Simulation summary

Task: estimate the optB88-vdW//rev-vdW-DF2 result for the surface reaction CH3NC(ads) + O(ads) → CH2NC(ads) + OH(ads) on W(110) (remark: the same calculation in rev-vdW-DF2 missed its lab check).
Answer: activation energy Ea (reference: reactants adsorbed separately) 1.79 eV

Q: What does harmonic transition-state theory on rev-vdW-DF2 give for the reaction Ti(N(CH3)2)4* → Ti(CH3NCH2)(N(CH3)2)3* + H* on Si-terminated TiSi(210) (axes b < c < a) (remark: this method missed its lab check on barriers)?
A: The log10 of the forward rate constant in s⁻¹ at 200 °C is 7.0, the log10 of the forward rate constant in s⁻¹ at 300 °C is 8.0, the log10 of the forward rate constant in s⁻¹ at 400 °C is 8.7, the log₁₀(k_−1/s⁻¹), reverse step, per site with θ = 1 for each reacting adsorbate, T = 300 °C is 8.5 and the log10 of the reactive sticking coefficient at 300 °C is 0.0.